Computed values

According to r2SCAN, the ScRbGeBr6(11-20) surface in P312, trigonal (3.5 Å thick) has an electron affinity of 3.37 eV.

At the PBEsol level, CuCoK8P4 in P2/m, monoclinic shows a volume of 32.3 Å³/atom.

At the HSE06 level, Al replacing In (Al(In)) in InIr2W in P4/mmm, tetragonal (site fraction 1/8) shows a substitution energy of -1.17 eV.

According to PBEsol, the ZrSc4N5(010) surface in Immm, orthorhombic (4.5 Å thick) has a density of states within about 0.2 eV of the Fermi level of 0.292 states/eV per atom.

At the r2SCAN level, a neutral Ag-on-Au antisite (site 2 of 2) in Au6AgSn in P-6m2 (24-atom cell, from the pure elements) shows a formation energy of -0.11 eV.

According to PBEsol, a slab cut parallel to the (001) plane of Al5Ni2 (t ≈ 10 Å, outermost Al atoms replaced with Ti) has a mean distance to the nearest neighbour of 2.382 Å, a height between the outermost atoms of 8.583 Å and a distance from a replaced site to the nearest atom of the rest of the film of 2.372 Å.

At the r2SCAN level, ZnHg3S2Se2 in Cmm2, orthorhombic shows a lattice constant a of 8.330 Å, a lattice constant b of 8.413 Å and a lattice constant c of 5.914 Å.

At the HISS level, CdHgZn3Te5 in R3m shows a calculated smallest direct gap of 1.481 eV and a hole mass (harmonic mean over directions) of 0.249 m_e.

At the SG4 level, Sc4TeSe3Cl4 in Fmm2, orthorhombic (remark: doubtful: it includes the strain energy of another functional's geometry) shows an energy of mixing from ScSeCl and ScTeCl in the Pmmn structure of 9.597 meV/atom.

At the AM05 level, Sc substituting for Zr in a sheet of ZrSnSe4 (1 in 4) shows a work function of 6.10 eV.

At the SCAN0 level, ZnMg4STe2Se2 in P1, triclinic (remark: doubtful: it includes the strain energy of another functional's geometry) shows an energy of mixing from Mg4ZnSSe4 and Mg4ZnSTe4 in the P1 structure of 15.67 meV/atom.

According to LDA, the Al2Cu4Ti3(11-20) surface in P-3m1, trigonal (8.5 Å thick) has a work function of 4.29 eV.

According to r2SCAN+SOC, HgInAuAg5Mg4 in P2/m, monoclinic (remark: doubtful: it includes the strain energy of another functional's geometry) has a formation energy of -0.21 eV/atom.

At the HSE06 level, the GaTi3(100) surface in Pmmn, orthorhombic (9.2 Å thick) shows a work function of 4.42 eV.

At the MACE-MPA-0 (machine-learned potential) level, TaV4Pd in Cmmm shows a shear modulus (Hill average) of 57.76 GPa, a Young's modulus (Hill average) of 154.0 GPa, a highest zone-centre vibration of the computed cell of 240.4 cm⁻¹, an energy of mixing from V5Pd and Ta5Pd in the Cmmm structure of 21.64 meV/atom, a Poisson's ratio (Hill average) of 0.333 and a longitudinal speed of sound in a polycrystal of 4.989 km/s.

According to PBEsol, PtCoRh2La6 in R3, rhombohedral has a density of states within about 0.4 eV of the Fermi level of 0.729 states/eV per atom.